Within TM, Sc6NbO12 (R-3) is found to have a density of states within about 0.4 eV of the Fermi energy of 0.598 states/eV per atom.
Within r²SCAN, the (100) face of CsSbF4 (C2) (7.5 Å thick) is found to have an ionization potential of 6.98 eV.
The (11-20) surface of RbScTe2 (R-3m) (8.5 Å film) was studied in TASK, where its ionization potential equals 4.39 eV.
Within LDA, a neutral Ga-on-Al antisite defect in Ga2AlAs3 (P2_1) (72-atom supercell, elemental reference states) (remark: doubtful: it includes the strain energy of another functional's geometry) is found to have a formation enthalpy of 0.33 eV.